Simulation summary

With DFT-r2SCAN, we obtain for Ir2SnGe (space group P-6m2) (superlattice with 1/1 periodicity) a formation energy of -0.24 eV per atom. With r2SCAN+rVV10, we obtain for A15 Cr3Ge a volume of 11.7 Å³ per atom.